Calculated properties

* the reaction Rh(hfac)(CO)2(g) + NH3(g) → Rh(s) + 2 CF3CHO(g) + HCN(g) + 2 CO(g) + 1/2 H2(g), hfac: hexafluoroacetylacetonate: ωB97M(2) with measured sublimation enthalpies (remark: the same calculation in ωB97M-V missed its lab check) reaction enthalpy at 298 K 3.11 eV
* reaction 6 Al(CH3CH(CH2)CH3)3(g) + 1/2 [ScCl3]2(g) → Al3Sc(s) + 3 Al(CH3CH(CH2)CH3)2Cl(g) + 12 CH3C(CH2)CH3(g) + 6 H2(g): CCSD(T) with measured sublimation enthalpies and rev-vdW-DF2's formation energy of the solid reaction enthalpy at 298 K 7.42 eV
* the reaction 3 Ni(dmap)2(g) + 1/2 [AlCl3]2(g) + 3/2 H2(g) → Ni3Al(s) + 3 Hdmap(g) + 3 CH3N(CH3)CH2C(CH3)O(g) + 3 HCl(g), Hdmap: 1-dimethylamino-2-propanol, dmap: 1-dimethylamino-2-propoxide: CCSD(T) with measured sublimation enthalpies and rev-vdW-DF2's formation energy of the solid reaction enthalpy at 298 K 4.11 eV
* the reaction MoBr4(g) + Si3H8(g) → MoSi2(s) + SiBr4(g) + 4 H2(g): CCSD(T) with measured sublimation enthalpies and rev-vdW-DF2's formation energy of the solid reaction enthalpy at 298 K -5.36 eV
* the reaction Ni(CH2CHCH2)Cp(g) + 3 H2(g) → Ni(s) + 4 C2H4(g): CCSD(T) with measured sublimation enthalpies reaction enthalpy at 298 K 0.05 eV
* reaction MoF5(g) + 5/4 SiHCl3(g) + 5/4 H2(g) → Mo(s) + 5/4 SiF4(g) + 15/4 HCl(g): CCSD(T) with measured sublimation enthalpies reaction enthalpy at 298 K -4.97 eV
* reaction W(C6H6)2(g) + 15 O3(g) → W(s) + C6H6(g) + 6 CO2(g) + 15 O2(g) + 3 H2O(g): ωB97M-V with measured sublimation enthalpies (remark: this method missed its lab check) reaction enthalpy at 298 K -63.38 eV
* conversion of 5 Ti(CH3)Cl3 and 18 SiH4 gas molecules into one formula unit of solid Ti5Si3 plus 15 SiH3Cl, 11 H2 and 5 CH4 in the gas phase: CCSD(T) with measured sublimation enthalpies and rev-vdW-DF2's formation energy of the solid reaction enthalpy at 298 K -5.40 eV
* reaction Pt(CH2CHCH2)2(g) + SiH3N(CH3)2(g) → PtSi(s) + 2 CH3CHCH2(g) + CH3NCH2(g) + H2(g): CCSD(T) with measured sublimation enthalpies and rev-vdW-DF2's formation energy of the solid reaction enthalpy at 298 K -2.18 eV
* reaction 2 Ni(dmap)2(g) + 13 Al(CH3)2Cl(g) → Ni2Al3(s) + 7/2 Al(dmap)(CH3)2(g) + 1/2 Al(dmap)Cl2(g) + 6 Al(CH3)Cl2(g) + 13/2 C2H2(g) + 13 H2(g), dmap: 1-dimethylamino-2-propoxide: ωB97M-V with measured sublimation enthalpies and rev-vdW-DF2's formation energy of the solid (remark: this method missed its lab check) reaction enthalpy at 298 K 8.46 eV
* reaction Ti(CH3)Cl3(g) + 2 SiH4(g) → TiSi2(s) + 2 H2(g) + CH4(g) + 3 HCl(g): ωB97M(2) with measured sublimation enthalpies and rev-vdW-DF2's formation energy of the solid (remark: the same calculation in ωB97M-V missed its lab check) reaction enthalpy at 298 K 0.33 eV
* reaction Cu(P(CH3)3)(acac)(g) + Al(CH3)3(g) → Cu(s) + Al(acac)(CH3)2(g) + P(CH3)3(g) + CH3(g), acac: acetylacetonate: ωB97M(2) with measured sublimation enthalpies (remark: the same calculation in ωB97M-V missed its lab check) reaction enthalpy at 298 K -0.26 eV
* the reaction 2 Co(EtCp)2(g) + SiHCl3(g) → Co2Si(s) + 11/3 cyclo[C(CHCH3)CHCHCHCH](g) + 7/6 C2H4(g) + 3 HCl(g): ωB97M-V with measured sublimation enthalpies and rev-vdW-DF2's formation energy of the solid (remark: this method missed its lab check) reaction enthalpy at 298 K 4.13 eV
* the reaction Ni(Me-amd)2(g) + [Al(CH3)2Cl]2(g) → NiAl(s) + Al(Me-amd)Cl2(g) + CH3NC(CH3)NCH2(g) + 1/2 H2(g) + 4 CH3(g), Me-amd: N,N'-dimethylacetamidinate: ωB97M(2) with measured sublimation enthalpies and rev-vdW-DF2's formation energy of the solid (remark: the same calculation in ωB97M-V missed its lab check) reaction enthalpy at 298 K 6.53 eV
* reaction Ir(acac)3(g) + 11 HCOOH(g) → Ir(s) + 2 CO2(g) + 24 CO(g) + 43/2 H2(g), acac: acetylacetonate: ωB97M(2) with measured sublimation enthalpies (remark: the same calculation in ωB97M-V missed its lab check) reaction enthalpy at 298 K 19.55 eV
* reaction Pt(CH3)2(CO)2(g) → Pt(s) + 1/3 C2H2(g) + 2 CO(g) + 4/3 CH4(g): ωB97M(2) with measured sublimation enthalpies (remark: the same calculation in ωB97M-V missed its lab check) reaction enthalpy at 298 K 0.04 eV